Task: estimate the GGA-PBE result for an isolated sheet of HfSSe [P3m1, no. 156] (3 monolayers) (remark: doubtful).
Answer: electron affinity (EA) 5.14 eV